We ran LDA on Ge3 Ir1 Sr1 [#107] (on the lattice of SrNiGe3) and found that its electronic density of states near the Fermi level (within about 0.2 eV) is 0.311 states/eV per atom.
When Co1 P2 Ru1 Ti1 [#119] (on the lattice of ScRuCoP2) is calculated with MS1, the electronic density of states near the Fermi level (within about 0.2 eV) is 0.497 states/eV per atom.
We ran HSE06 on Sr2LuWO6 [C2/m] (+6.75% shear strain between [100] and [010]) and found that its electronic density of states near the Fermi level (within about 0.2 eV) is 0.309 states/eV per atom, its strain energy E$_{s}$ is 8.451 meV per atom and its stress in shear is 3.443 GPa.
When HfTi2N2 [Immm] is calculated with PBEsol, the electronic density of states near the Fermi level (within about 0.2 eV) is 0.385 states/eV per atom, the arithmetic mean of the Voigt and Reuss shear moduli is 141.8 GPa, the Hill-averaged Young's modulus is 348.4 GPa, the VRH Poisson's ratio is 0.229, the isotropic aggregate V$_{P}$ is 6.964 km s⁻¹ and the transverse elastic wave velocity in the polycrystal is 4.131 km s⁻¹.
When C1 Ge1 Si5 Sn1 [#25] (+6.75% shear strain between [001] and [010]) is calculated with LDA, the electronic density of states near the Fermi level (within about 0.2 eV) is 0.088 states/eV per atom.
When Cu2 Ni1 W1 [#99] is calculated with LDA, the electronic density of states near the Fermi level (within about 0.2 eV) is 0.588 states/eV per atom and the ⟨v$_{F}$⟩ is 4.310 10⁵ m/s.
When Al1 C1 Nb3 [#221] is calculated with optB88-vdW, the electronic density of states near the Fermi level (within about 0.2 eV) is 1.367 states/eV per atom.
When Ca1 Ga1 Pt1 Y1 [#38] is calculated with r2SCAN-L, the electronic density of states near the Fermi level (within about 0.2 eV) is 0.769 states/eV per atom and the ⟨v$_{F}$⟩ is 3.223 10⁵ m/s.
We ran PBEsol on Au2 In1 Ti1 [#225] (remark: doubtful: the average over energy may be far from the value at the Fermi level itself, and can even change the other way) and found that its electronic density of states near the Fermi level (within about 0.2 eV) is 0.605 states/eV per atom.
When Al4 Cu1 Rh3 [#123] is calculated with LDA, the electronic density of states near the Fermi level (within about 0.2 eV) is 0.230 states/eV per atom.
We ran vdW-DF2 on Mg2La2Cu2Si3Ge [C2] (on the lattice of Mg2La2Ag2Si3Ge) and found that its electronic density of states near the Fermi level (within about 0.2 eV) is 0.519 states/eV per atom.
When L12 Pt$_{3}$Al (-1.6% biaxial strain in the (110) plane) is calculated with WC, the electronic density of states near the Fermi level (within about 0.2 eV) is 0.647 states/eV per atom and the ⟨v$_{F}$⟩ is 3.884 10⁵ m/s.